Computed values

## amorphous In-Ga-Zn oxide (In:Ga:Zn = 3:1:2), O atom (neighbours Zn at 1.99 Å (which has 4 O), In at 2.10 Å (4 O), In at 2.13 Å (6 O), In at 2.54 Å (7 O); 3.53 Å from the defect) at an O vacancy (charge +1; the missing O was bonded to 3 In and 1 Ga; nearest metals In at 2.0 Å, In at 2.2 Å, In at 2.3 Å, Ga at 2.9 Å and Zn at 3.2 Å)
HSE06 on r2SCAN geometries results
remark: not checked against measurements; a learned potential made the glass; this form is never the stable one in HSE06
isotropic ¹⁷O hyperfine coupling: -42.2 MHz
principal ¹⁷O hyperfine value (smallest in size): -27.3 MHz
principal ¹⁷O hyperfine value (middle in size): -27.5 MHz
principal ¹⁷O hyperfine value (largest in size): -71.9 MHz

## gas-phase ion-pair formation e⁻ + Hf(NMe2)2(OMe) → Hf(NMe2)(OMe)⁺ + NMe2⁻ + e⁻
B2GP-PLYP-D3(BJ)//ωB97X-D3(BJ) results
remark: not checked against measurements
thermochemical threshold energy at 0 K: 9.14 eV

## the gas-phase reaction GeH3(vinyl) → GeH4 + C2H2
ωB97M-V//PBE0-D3(BJ) results
remark: not checked against measurements
activation enthalpy at 298 K (one step): 379.0 kJ/mol
Gibbs energy of activation at 298 K and 1 bar (one step): 376 kJ/mol
Gibbs energy of activation at 500 K and 1 bar (one step): 373 kJ/mol
Gibbs energy of activation at 700 K and 1 bar (one step): 371 kJ/mol

## elementary step CHOH* → HCO* + H* on Si-terminated MoSi₂(10-11) (hexagonal phase)
r2SCAN+rVV10//rev-vdW-DF2 results
remark: not checked against measurements
reaction energy (each species adsorbed separately): -0.84 eV

## clean TiN (100) facet, reaction HfCp2Me2 → Hf(C5H5)Me2* + C5H5* (HfCp2Me2 = bis(cyclopentadienyl)dimethylhafnium), surface cell area 1.16 nm²
r2SCAN+rVV10 results
remark: not checked against measurements
reaction energy (from the separated reactants to the adsorbed products): -1.04 eV

## polar orthorhombic (Pca21) Hf0.5Zr0.5O2 with Sr on 3.12% of the cation sites and compensating vacancies on 1.56% of the O sites, (111) film at +1% biaxial strain, one quasi-random Zr16Hf15SrO63 cell, single domain, axis 1 the long one and 3 along the polarization as counted from fluorite
r2SCAN results
remark: not checked against measurements
piezoelectric constant e33: -1.26 C/m²
piezoelectric constant e31: -2.05 C/m²
piezoelectric constant e32: -1.74 C/m²
piezoelectric constant e15: -0.38 C/m²
piezoelectric constant e24: 0.59 C/m²

## polar o-ZrO₂ with 6.25% of the cations replaced by Al and 1.56% of the O sites left vacant as compensation, on a (001) polar-phase template at -3% epitaxial strain, in its own energetically favored orientation, one Zr₃₀Al₂O₆₃ quasirandom configuration
r2SCAN results
remark: not checked against measurements
shortest edge of the pseudocubic cell: 4.903 Å
middle edge of the pseudocubic cell: 5.118 Å
longest edge of the pseudocubic cell: 5.332 Å

## zinc-blende Si₀.₅Ge₀.₅ (space group No. 216), N substituting for Si, an ordered alloy, charge 0, spin 1/2, about Td symmetry, nucleus: Ge with 4 Si at 2.40 to 2.43 Å, 4.1 Å from the atom with the most spin, mean of 12 alike
PBEsol on HSE06 geometries results
remark: the isotropic part lacks core polarization
isotropic ⁷³Ge hyperfine coupling a: -9.39 MHz
axial ⁷³Ge hyperfine coupling b (A∥ = a + 2b): -0.43 MHz

## wurtzite AlN containing 8.33 at.% scandium relative to total cations, (0001) film, 0% epitaxial strain, one Al₄₄Sc₄N₄₈ SQS supercell
r2SCAN+rVV10 results
remark: this method missed its lab check
electromechanical coupling kt²: 9.5 %

## m-HfO₂, complex formed by Ca substituting for Hf and C substituting for O, C1-symmetric defect at the 3-fold O site, q = +2
HSE06 at r2SCAN's lattice results
mean distance from C to 2 O neighbours (for the defect's C): 1.302 Å

## GaN (space group No. 186), scandium on a gallium site at an I2-type (0001) stacking fault, charge state 0
r2SCAN results
remark: not checked against measurements
segregation energy (on the site nearest the fault plane, negative if bound): 0.102 eV
segregation energy (on the lowest site near the fault, negative if bound): 0.007 eV
change in the fault energy per 1% of sites (estimated for a dilute random solution): 4.4 mJ/m²

## polar o-ZrO₂ with 3.12% of the cations replaced by Ba and 1.56% of the O sites left vacant as compensation, (111)-oriented film at 0% epitaxial strain, biaxial, one Zr₃₁BaO₆₃ special quasirandom structure, uniform switching through the Pbcm phase, oxygen ions passing through the cation planes
r2SCAN+rVV10 results
remark: this method missed its lab check; real films switch at far lower fields
intrinsic coercive field from the path's steepest slope (forward): 15.2 MV/cm
intrinsic coercive field from the path's steepest slope (backward): 14.2 MV/cm

## amorphous SiO2 of low density, one Cl2 molecule, at one cell's lowest site, centred 3.52 Å from the nearest atom of the undisturbed glass, closest contact Cl to O 2.91 Å, at rest
r2SCAN+rVV10 results
remark: the glass is a bond-switching model
harmonic wavenumber of the guest with the glass held still (highest mode): 530 cm-1
harmonic wavenumber of the guest with the glass held still (2nd highest mode): 90 cm-1
harmonic wavenumber of the guest with the glass held still (3rd highest mode): 80 cm-1
harmonic wavenumber of the guest with the glass held still (4th highest mode): 60 cm-1
harmonic wavenumber of the guest with the glass held still (5th highest mode): 40 cm-1
harmonic wavenumber of the guest with the glass held still (6th highest mode): 30 cm-1

## CNH on the mixed aluminum/scandium-terminated Al₃Sc (111) surface
rev-vdW-DF2 results
shortest bond from adsorbate C to surface Al: 1.95 Å
shortest bond from adsorbate C to surface Sc: 2.35 Å
shortest bond from adsorbate N to surface Al: 2.05 Å
shortest bond from adsorbate N to surface Sc: 2.32 Å
C-N bond length within the adsorbate: 1.52 Å
N-H bond length within the adsorbate: 1.03 Å

## amorphous Al2O3 with 7.2 OH per nm², reaction O-H* + acetone → O-(acetone·H)*, 1.11 nm² cell
ωB97M-V//r2SCAN+rVV10 results
remark: r2SCAN+rVV10 missed its lab check on barriers; includes a surface proton's move; one patch of a glass that a learned potential made; the slab has a lower form
activation barrier (from the adsorbed state): 1.37 eV

## *CO₂ → *CO + *O on Ru(10-15) predosed with oxygen to 8.9 atoms nm⁻², supercell area of 1.35 nm²
RPBE//rev-vdW-DF2 results
remark: the barrier may be too high, as the path starts above the reactants' lowest state; the layer rearranges into a higher form than its reference, and a lower one may exist; the search may have missed a lower arrangement of the layer; it binds differently on the clean surface
energy of the transition state less that on the clean surface, both relative to the gas: 1.17 eV

## In-Ga-O in the amorphous phase (In:Ga at. ratio 2:1), In atom (bonded to 6 O; 3.96 Å from the defect) at an O vacancy (charge +2; the missing O was bonded to 1 In and 2 Ga; nearest metals Ga at 2.1 Å, In at 2.4 Å, Ga at 2.6 Å, In at 3.3 Å and In at 3.3 Å)
HSE06 on r2SCAN geometries results
remark: such values missed their lab check, which had only other elements; a learned potential made the glass; the sign means little, as η is near 1
quadrupole coupling C_Q of ¹¹⁵In: 113 MHz

## amorphous In-Ga-Zn oxide (In:Ga:Zn = 10:1:1), O atom (bonded to 3 In; 3.55 Å from the defect) at an O vacancy holding one H (charge -1; as H on metal; the missing O was bonded to 3 In; nearest metals In at 2.1 Å, In at 2.2 Å, In at 2.4 Å, Ga at 2.9 Å and In at 3.5 Å)
HSE06 on r2SCAN geometries results
remark: such values missed their lab check; a learned potential made the glass; it may ionize in a larger cell; metals trap two of the electrons, and in HSE06 such forms are almost never as stable as charge +1; includes a lasting rearrangement of the glass
quadrupole coupling C_Q of ¹⁷O: 5.51 MHz

## amorphous phase of In-Ga-Zn-O with 4:2:3 cation stoichiometry, O atom (bonded to 3 In; 3.87 Å from the defect) at interstitial H (charge -1; as H on metal; nearest metals In at 1.7 Å, In at 2.4 Å, In at 3.1 Å, Zn at 3.3 Å and Zn at 3.6 Å)
r2SCAN results
remark: such values missed their lab check; a learned potential made the glass; usually not the lowest form at this charge
quadrupole coupling C_Q of ¹⁷O: 4.33 MHz
field-gradient asymmetry η: 0.47

## the gas-phase reaction VPhCl3 → VCl3 + Ph
ωB97M-V//PBE0-D3(BJ) results
remark: not checked against measurements; unsure, as CCSD(T) disagrees
bond dissociation enthalpy at 298 K: 199.4 kJ/mol
Gibbs energy of reaction at 298 K and 1 bar: 149 kJ/mol
Gibbs energy of reaction at 500 K and 1 bar: 113 kJ/mol
Gibbs energy of reaction at 700 K and 1 bar: 78 kJ/mol

## (110)-oriented silicon with hydrogen surface termination outside the reaction site, band of the bend of GeH bonded to Ge and two Si (2 modes per cell) at the reacting site after the step SiH2Cl2(g) → SiHCl2* + H* (at two bonded surface atoms (bare Ge and bare Ge)), 1.3 nm² surface cell
r2SCAN+rVV10 results
remark: the product may have lower forms
harmonic wavenumber (intensity-weighted mean): 582 cm-1
harmonic wavenumber with D in place of H: 416 cm-1

## amorphous InGaZnO4, Ga atom (bonded to 4 O; 3.96 Å from the defect) at an O vacancy holding one H (charge +1; as H on metal; the missing O was bonded to 2 Ga and 1 Zn; nearest metals Zn at 2.2 Å, Ga at 2.2 Å, Ga at 2.4 Å, Zn at 2.8 Å and Ga at 3.2 Å)
HSE06 on r2SCAN geometries results
remark: such values missed their lab check; a learned potential made the glass
quadrupole coupling C_Q of ⁷¹Ga: -12.2 MHz

## solid phase of Mn(CO)₅Br, molecular crystal, space group Pnma, Z = 4
r2SCAN-D4//rev-vdW-DF2 results
remark: the same calculation in rev-vdW-DF2 missed its lab check on differences between like compounds; melting and decomposition are ignored; this method overstates metal-organics' vapor pressures, on average over tenfold
log10 of the vapor pressure in Pa (-25 °C): -1.0
log10 of the vapor pressure in Pa (25 °C): 1.8
log10 of the vapor pressure in Pa (75 °C): 3.8
sublimation temperature at a vapor pressure of 1 Torr: 305 K

## TiSi2 (space group Fddd), C migration by the interstitial mechanism
r2SCAN results
remark: not checked against measurements; the barrier for three-dimensional diffusion is at rougher settings
migration barrier for diffusion in three dimensions (without zero-point energy): 1.08 eV
migration barrier for diffusion in three dimensions (with zero-point energy): 1.06 eV